Simulation summary

According to r2SCAN, melt-quenched amorphous Al₀.₆₃Si₀.₃₇O₀.₈₉₆N₀.₅₂₆ (remark: a learned potential made the glass) has an energy of formation (E_form) of -2.289 eV atom⁻¹. At the HSE06 level, P incorporated on the O site (P_{O}) in melt-quenched amorphous La₄₀O₆₀ (mean over sites) (remark: this method failed its lab check; a learned potential made the glass) shows an Anderson effective correlation energy U for the 0 charge state of -0.94 eV. At the r2SCAN with HSE06's shift level, melt-quenched amorphous 49.4SiO₂–15.4Al₂O₃–27.2GeO₂–8B₂O₃ (mol%) (remark: a learned potential made the glass) shows a calculated Tauc band gap of 5.394 eV and a RI at 633 nm of 1.546. At the r2SCAN+rVV10 level, melt-quenched amorphous Ge₂₅Sb₂₀Se₅₅ (remark: a learned potential made the glass; this method failed its lab check; its conductivities tend to be low) shows a thermal conductivity (Allen-Feldman, 300 K) of 0.156 W m-1 K-1 and an α(300 K) of 0.116 mm²/s. According to r2SCAN+rVV10, melt-quenched amorphous C₆₁Si₃₃H₆ (density 2.788 g/cm³) (remark: a learned potential made the glass) has a calculated pressure of -1.7 GPa. At the r2SCAN with HSE06's shift level, melt-quenched amorphous 28In₂O₃-48.5SnO₂-23.5Ga₂O₃ (mol%) (remark: a learned potential made the glass) shows a RI at 633 nm of 2.043. According to r2SCAN+rVV10, amorphous Si78B12Al10 oxynitride with 20% N (remark: a learned potential made the glass) has a longitudinal elastic wave speed of 6.58 km/s and a shear wave speed of 3.90 km/s. According to HSE06, S incorporated on the O site (S_{O}) in melt-quenched amorphous Hf₁₂.₅Al₂₅O₆₂.₅ (remark: this method missed its lab check; a learned potential made the glass) has a σ[ε_vert(+2→+1) − E_VBM] over sites of 0.51 eV, a σ[ε_vert(+1→0) − E_VBM] over sites of 0.45 eV and a σ[ε_vert(0→+1) − E_VBM] over sites of 0.38 eV.